When Hf on the La site (8-fold site) in La4CuO7 in C2/m, No. 12 (25% Hf) is calculated with PBEsol, the density of states within about 0.4 eV of the Fermi energy is 0.000 states/eV per atom.
When Nb2Co12P7 in P-6, No. 174 is calculated with PBEsol, the density of states within about 0.4 eV of the Fermi energy is 0.913 states/eV per atom, the electron spin polarization in an energy window around E_F is -13.77 % and the maximum atom-resolved spin moment is 0.580 μB.
When neutral interstitial O in La2Au3AgSi4 in P-4m2, No. 115 (30-atom cell) is calculated with r2SCAN, the density of states within about 0.4 eV of the Fermi energy is 0.308 states/eV per atom.
We ran r2SCAN on MgV4S8 in F-43m, No. 216 and found that its calculated band gap E_g is 0.73 eV.